Calculations on an O atom (bonded to 1 Ga and 2 Zn; to 1 In, 1 Ga and 2 Zn without the defect; 2.66 Å from the defect) at an O vacancy holding one H (charge -1; as H on metal; the missing O was bonded to 2 In and 2 Ga; nearest metals Ga at 1.8 Å, Ga at 2.3 Å, In at 2.5 Å, Zn at 3.4 Å and In at 3.5 Å) in amorphous InGaZnO4 (cooled at 270 K/ps) with r²SCAN (remark: not checked against measurements; a learned potential made the glass; the structure isn't a minimum in HSE06; it may ionize in a larger cell; metals trap two of the electrons, and in HSE06 such forms are almost never as stable as charge +1; includes a lasting rearrangement of the glass; without the cell's charged background, about 0.2 eV higher per unit of positive charge; with the core hole its sign may differ) yield an initial-state ΔBE(O 1s) vs. the O mean in the defect-free film of -0.59 eV and an initial-state ΔBE(O 1s) vs. the same atom without the defect of -0.37 eV.